Computed values

We ran r2SCAN+U on Sr2BiVO6 [Cmc21] and found that its density is 5.33 g/cm³ and its energy above competing phases is -2 meV/atom.
When strontium hexahydroxocuprate(II) [P21/c, No. 14] is calculated with r2SCAN+U, the density is 3.98 g/cm³ and the energy above competing phases is -12 meV/atom.
When CuAlTeSe [Cc, No. 9] is calculated with r²SCAN, the density is 5.07 g/cm³, the energy above competing phases is 16 meV/atom and the cohesive energy is 3.65 eV/atom.
We ran r2SCAN+rVV10 on InSn2S4 [C2/m, No. 12] and found that its density is 4.68 g/cm³, its energy above competing phases is 94 meV/atom, its cohesive energy is 3.64 eV/atom and its states at Fermi level is 0.28 per eV per atom.